First-principles data

BEEF-vdW on rev-vdW-DF2 geometries predicts that an ordered monolayer of the thiol C12H23F3S (R-SH → RS* + ½ H2, R = 12,12,12-trifluorododecyl) on bare Pt(111) (remark: this kind of calculation missed its lab check) has a packing density with the lowest energy per molecule (out of 3.75, 4.28 and 5) of 3.75 molecules/nm².
GGA-PBEsol gives a single osmium atom on the (100) face of tungsten (remark: the same calculation in r2SCAN+rVV10 missed its lab check on metal adatoms) an adsorption energy from the free atom (negative if bound) of -9.305 eV.
rev-vdW-DF2 predicts that a bilayer of α-In2Se3-type Al2Te3 (fourfold side down) on α-In2Se3-type Al2Te3 (fourfold side up) sliding from AcBbA BaAcB to AcBbA CbBaC stacking (atomic planes listed from the bottom, A/B/C for anions and a/b/c for cations) (remark: not checked against measurements; sensitive to the choice of valence shells; a change to the β form may be easier than sliding) has a sliding barrier (out of AcBbA CbBaC stacking) of 22.74 meV per unit cell, a sliding barrier per area (out of AcBbA CbBaC stacking) of 1.567 meV/Å² and a sliding barrier (out of AcBbA BaAcB stacking) of 16.48 meV per unit cell.
ωB97M-V//ωB97X-D3(BJ) predicts that the gas-phase oxidative addition NiCl2 + SiH2Cl2 → Ni(SiH2Cl)Cl3 (remark: this method missed its lab check on transition metals' reaction enthalpies; a species has a lower, rearranged form; an atom bridges the metal and another atom in the product; a species is a high-lying quintet, not what would really form) has a reaction enthalpy at 298 K of 344.7 kJ/mol, a Gibbs energy of reaction at 100 °C and 1 bar of 390.4 kJ/mol, a Gibbs energy of reaction at 200 °C and 1 bar of 403.4 kJ/mol, a Gibbs energy of reaction at 300 °C and 1 bar of 416.3 kJ/mol and a Gibbs energy of reaction at 400 °C and 1 bar of 429.2 kJ/mol.
r2SCAN+rVV10 gives an O atom (bonded to Ru; one of 3 alike) of intact adsorbed RuO4 on aminated monoclinic HfO2(001) (bridging NH2: 3.8 nm⁻², bridging OH: 3.8 nm⁻²) (adsorbate coverage of 0.95 per nm²) (remark: the surface is metastable, as it has a lower form) a bond length O-Ru of 1.68 Å and a height above the adsorbate-free surface's top heavy atom of 2.2 Å.
RPBE//r2SCAN+rVV10 predicts that the reaction O-H* + In(EtCp) → O-In* + EtCpH (first ligand exchange) on hydroxylated bixbyite In2O3(111) surface with a bridging OH density of 3.4 nm⁻² (lateral cell area of 1.78 nm²) (remark: not checked against measurements; a bond of the adsorbed molecule has already changed) has an adsorption energy before reaction (negative if bound) of -0.52 eV.
r2SCAN+rVV10 on r2SCAN geometries predicts that one impact of a neutral 15 eV Ar atom on chlorine-terminated Si0.5Ge0.5 (100) in the 2×1 reconstruction with singly capped dimer atoms (along the surface normal, aimed 0.1 Å off the outermost atom (Cl), line of flight 0.10 Å from Cl located 2.0 Å above the top and 0.75 Å from Ge at the top, substrate at 0 K, at maximum projectile force) (remark: not checked against measurements; one trajectory, not a mean) has a potential energy (relative to the slab at rest and the projectile far away) of 8.39 eV.
DD-PBE0 on HSE06 geometries predicts that Pt on Si's site next to interstitial Li in diamond cubic Si (Fd-3m) (charge 0, spin 1/2, about C1 symmetry, nucleus: Si with 1 Pt at 2.35 Å, 3 Si at 2.35 to 2.39 Å and 1 Li at 2.66 Å, 2.35 Å from the atom with the most spin) (remark: the ground state is unsure; the isotropic part lacks core polarization) has an isotropic ²⁹Si hyperfine coupling a of -54.7 MHz and an axial ²⁹Si hyperfine coupling b (A∥ = a + 2b) of -13.3 MHz.
HSE06 on r2SCAN geometries gives an In atom (neighbours O at 2.06, 2.09, 2.11, 2.20, 2.35 and 2.35 Å; nearest metal In at 2.99 Å; 2.77 Å from the defect) at interstitial H (charge +1; as a hydroxyl; nearest metals Zn at 2.4 Å, In at 2.8 Å, In at 2.8 Å, In at 2.9 Å and In at 3.2 Å) in non-crystalline In-Zn oxide of metal composition In:Zn = 2:1 (remark: such values missed their lab check, which had only other elements; a learned potential made the glass) a quadrupole coupling C_Q of ¹¹⁵In of -243 MHz and a field-gradient asymmetry η of 0.41.
r2SCAN+rVV10 predicts that the ligand transfer F* + SiF3Cl → Cl* + SiF4, which hands Cl to a top Ga atom (originally bonded to 3 F and 2 O) on fluorinated β-Ga2O3(010), θ(F) = 11.6 nm⁻² (A = 1.37 nm² per surface cell) (remark: not checked against measurements; the surface is metastable, as it has a lower form) has an adsorption energy before reaction (negative if bound) of -0.94 eV and a reaction energy (from the separated reactants to the adsorbed products, before desorption) of -0.68 eV.
GGA-PBEsol gives the band of the O-H stretch of hydrogen-bonded OH bonded to two Al (the higher in wavenumber of 2 such; 3 modes per cell) at the reacting site after the step O-H* + Si(nPr)Cl3 → O-Si(nPr)Cl2* + HCl on hydroxylated α-Al2O3(0001) surface with 15.3 bridging OH groups per nm² (A_cell = 1.4 nm²) (remark: the product may have lower forms) a mean length of the stretching bonds of 0.976 Å.
r²SCAN predicts that vanadium aluminium carbide (No. 194) (MAX phase, [1-100] shear in the (0001) plane with the other five stress components relaxed) (remark: this method missed its lab check) has an ideal shear strength (first peak of the true stress) of 14.5 GPa and a ratio of the ideal strength to the shear modulus of 0.091.
LAK on r2SCAN geometries gives zinc-blende SiC (3C, F-43m) with 3.12% Zn substitution on the Si sublattice (1.5×10²¹ dopants/cm³) (neutral dopants on a regular lattice, r2SCAN cell of the dopant-free crystal, SOC off) (remark: not checked against measurements; its carriers are neither clearly free nor bound) a shift of the conduction band edge on doping (aligned at the host's cores) of 0.146 eV, a spectral weight kept by the conduction band edge of 97 %, a share of the conduction band edge on Zn of 2.3 % and a spin splitting of the conduction band edge (minority minus majority) of 0.002 eV.
r²SCAN predicts that an O atom (bonded to 1 In and 2 Ga; 2.86 Å from the defect) at an O vacancy with one H 3.2 Å away (charge -1; as H on metal; the missing O was bonded to 3 In and 1 Ga; the metals nearest to the vacant site are Zn at 1.4 Å, In at 1.8 Å, In at 2.3 Å, Ga at 3.0 Å and Ga at 3.5 Å) in InGaZnO4 in a low-density amorphous state at 5.53 g/cm³ (remark: such values missed their lab check; a learned potential made the glass; metals trap two of the electrons, and in HSE06 such forms are almost never as stable as charge +1; includes a lasting rearrangement of the glass) has a quadrupole coupling C_Q of ¹⁷O of 3.61 MHz and a field-gradient asymmetry η of 0.44.
rev-vdW-DF2 gives tin(II) oxide (No. 129) (litharge structure, in tension along [001], other stresses relaxed) (remark: the same calculation in r2SCAN+rVV10 missed its lab check) an ideal tensile strength (first peak of the true stress) of 1.67 GPa.
GGA-PBEsol gives palladium at the coincidence-lattice interface between Cu(111) and the Al-terminated (0001) face of wurtzite-structure AlN (one solute per 0.72 nm² of interface, lattice-matched at 13:9 surface cells with a 13.9° twist, mismatch strain of -2.2% and -2.2% taken up by AlN) (remark: the same calculation in r2SCAN missed its lab check; an idealized interface, with no sites tried inside the AlN; the conductor would break within itself first) a Rice-Wang change in the work of separation per solute atom (negative if embrittling) (solute on the Cu fracture surface) of 0.25 eV.
ωB97M-V//ωB97X-D3(BJ) predicts that the post-reaction complex of the gas-phase protolysis ZrH2Cl2 + H2 → ZrH3Cl + HCl (multiplicity = 1) (remark: not checked against measurements) has an enthalpy at 298 K relative to the separated reactants of 172.4 kJ/mol.
r2SCAN on HSE06 geometries gives a Cd-for-Ga substitution neighboring a Mg-for-Ga substitution in wurtzite gallium mononitride (No. 186) (charge -1, spin 1/2, about Cs symmetry, nucleus: N with 3 Ga at 1.90 to 1.93 Å and 1 Cd at 2.15 Å, 3.49 Å from the atom with the most spin, mean of 2 alike) (remark: in a test radical the isotropic part was over 25% off the all-electron value) an isotropic ¹⁴N hyperfine coupling a of 4.12 MHz and an axial ¹⁴N hyperfine coupling b (A∥ = a + 2b) of 3.59 MHz.
HSE gives an O vacancy with added S near the interface of monoclinic HfO2(001) on amorphous SiO2 (0.7 Å into the monoclinic HfO2 from interface 1) (remark: one site in one model; the passivant doesn't stay bonded at the defect) a net spin moment (charge state +5) of 1 μB, a length of the S atom's shortest bond, to O (charge state +5) of 1.502 Å, an intrinsic atomic orbital (IAO) charge of the S atom (charge state +5) of 1.27 e and a largest Hirshfeld spin of one atom, on S (charge state +5) of 0.50 μB.
HSE predicts that Al substituting for Ga near the interface of Al2O3 on GaN(0001) (3.5-Å depth in GaN relative to interface 1, (0001) (Ga-polar) GaN face adjoining Al2O3, bonded to 4 N atoms) (remark: one site in one model) has a net spin moment (charge state 0) of 0.00 μB, a length of the Al atom's shortest bond, to N (charge state 0) of 1.894 Å and an intrinsic atomic orbital (IAO) charge of the Al atom (charge state 0) of 1.08 e.
DD-RSH-CAM gives interstitial Fe in zinc telluride (No. 216) a distance from the Fe atom to its nearest neighbour, Zn (charge +2) of 2.84 Å and a distance from the Fe atom to its nearest neighbour, Zn (charge +1) of 2.74 Å.
r²SCAN gives an O atom (bonded to 3 Ga; 2.29 Å from the defect) at interstitial H (charge +1; as a hydroxyl; nearest metals Ga at 2.4 Å, Ga at 2.4 Å, Ga at 2.8 Å, Zn at 2.9 Å and Ga at 3.0 Å) in non-crystalline In–Ga–Zn oxide with [In]:[Ga]:[Zn] = 1:4:1 (remark: such values missed their lab check; a learned potential made the glass) a quadrupole coupling C_Q of ¹⁷O of 4.92 MHz and a field-gradient asymmetry η of 0.86.
HSE predicts that Si on Ga's site next to a vacancy of Ga in zinc-blende GaAs (F-43m) (in its lowest form at each charge) has a relaxation volume (charge -1, Fermi level at the valence band top) of -18.0 Å³, a relaxation volume (charge -1, Fermi level at the conduction band bottom) of -36.7 Å³, a slope of the formation energy with tensile biaxial strain in the (001) plane (charge -1, Fermi level at the valence band top, minimum over orientations) of 83 meV/%, a slope of the formation energy with tensile biaxial strain in the (001) plane (charge -1, Fermi level at the valence band top, maximum over orientations) of 104 meV/%, a slope of the formation energy with tensile strain under uniaxial stress along [110] (charge -1, Fermi level at the valence band top, minimum over orientations) of 16 meV/% and a slope of the formation energy with tensile strain under uniaxial stress along [110] (charge -1, Fermi level at the valence band top, maximum over orientations) of 71 meV/%.
harmonic transition-state theory on RPBE//rev-vdW-DF2 gives the conversion of adsorbed AlI3 and adsorbed NiCl2 into adsorbed AlClI3 and adsorbed NiCl on Al-terminated Ni2Al3(10-11) (remark: further bonds break past the saddle) a log10 of the forward rate constant in s⁻¹ (200 °C, per site at unit coverages) of -3.0, a log10 of the forward rate constant in s⁻¹ (300 °C, per site at unit coverages) of -0.2 and a log10 of the forward rate constant in s⁻¹ (400 °C, per site at unit coverages) of 1.7.
r2SCAN ΔSCF on r2SCAN+rVV10 geometries gives a W atom (in F5W; bonded to 5 F, and to O of the surface) of the adsorbed product of the step O-H* + WF6 → O-WF5* + HF on Ge(100)-(2×1), with one OH and one H on each dimer, and every OH on the same side of the row (coverage 0.78 per nm²) (remark: not checked against measurements; the product may have lower forms; less sure for a transition metal in a compound) an initial-state part of the W 4f7/2 shift (relative to W bonded to 6 F in gaseous WF6) of -1.67 eV.
r2SCAN ΔSCF on r2SCAN+rVV10 geometries gives a Si atom (bonded to 4 O, and to N of the surface) of intact adsorbed Si(OEt)4 on clean β-Si3N4(0001) slab (adsorbate coverage of 0.67 per nm²) (remark: its lab check passed, but had no case like this; the surface is metastable, as it has a lower form; partly dissociated, with a bond stretched by over 18%) a core-level Si 2p3/2 binding energy (from the vacuum level of the adsorbate-free surface, calibrated to one measured line) of 108.63 eV, a core-level Si 2p3/2 binding-energy shift (relative to the substrate's own line) of 1.82 eV, an initial-state part of the Si 2p3/2 shift (relative to the substrate's own line) of 1.42 eV and a final-state (screening) part of the Si 2p3/2 shift (relative to the substrate's own line) of 0.40 eV.
LAK + Landauer transport gives the L12 Al3Sc Σ5 (310)[001] symmetric tilt boundary with Mo replacing Sc (areal solute density 0.95 atoms/nm²) (remark: the same calculation in r2SCAN missed its lab check on pure metals' clean boundaries; may not be converged) a specific resistance added to the clean boundary's of 0.13 fΩ m², a specific resistance of 1.94 fΩ m², a mean electron reflection probability of 52.8 % and a Landauer conductance per area of 0.2724 ×10¹⁵ S/m².
optB88-vdW//rev-vdW-DF2 predicts that the reaction ZrHCl3* + H* → ZrCl3* + H2* on Al-terminated D023-ZrAl3(110) (remark: this method puts whole depositions too far uphill) has a reaction energy (each species adsorbed separately) of 1.04 eV.
LAK on r2SCAN geometries predicts that an O atom (bonded to 3 In and 1 Ga; 3.21 Å from the defect) at an O vacancy (charge +2; the missing O was bonded to 3 In; nearest metals In at 2.2 Å, In at 2.3 Å, In at 2.5 Å, In at 3.4 Å and In at 3.4 Å) in non-crystalline In-Ga oxide of metal composition In:Ga = 2:1 (remark: such values missed their lab check; a learned potential made the glass) has a quadrupole coupling C_Q of ¹⁷O of 1.85 MHz.
PBEsol ΔSCF on r2SCAN+rVV10 geometries predicts that a surface O atom (bonded to 2 Zn, and to Zn of the adsorbate; 0.3 Å above the adsorbate-free surface's top heavy atom) beside the adsorbed product of the step O-ZnEt* + OH → O-Zn(OH)* + Et (earlier: ZnEt2 binds at O-H and loses Et as C2H6) on hydroxylated wurtzite ZnO(0001), with 5.6 bridging OH per nm² (coverage 0.92 per nm²) (remark: its lab check passed, but had no case like this; the slab has an unscreened polarization field; the slab's own field lowers the top's lines by roughly 0.2 eV against the substrate's; the product may have lower forms) has a core-level O 1s binding energy (from the vacuum level of the adsorbate-free surface, calibrated to one measured line) of 532.56 eV and a core-level O 1s binding-energy shift (relative to the substrate's own line) of -0.97 eV.
PBEsol on HSE06 geometries gives Ca on Y's site next to Ge on Y's site in cubic Y2O3 (Ia-3) (charge +1, spin 1/2, on the Y site with 6 O at a mean 2.28 Å and the Y site with 6 O at a mean 2.28 Å, about C1 symmetry, nucleus: Y with 6 O at 2.24 to 2.36 Å, 4.95 Å from the atom with the most spin) (remark: the isotropic part lacks core polarization) an isotropic ⁸⁹Y hyperfine coupling a of 0.22 MHz and an axial ⁸⁹Y hyperfine coupling b (A∥ = a + 2b) of -1.11 MHz.
HSE06 on r2SCAN+rVV10 geometries predicts that polar orthorhombic Hf0.75Zr0.25O2 with Ti substituting for 6.25% of the cations (unstressed, one Hf23Zr7Ti2O64 SQS, uniform polarization inversion, polar → tetragonal → reversed polar) has a computed band gap (at the transition state) of 4.90 eV.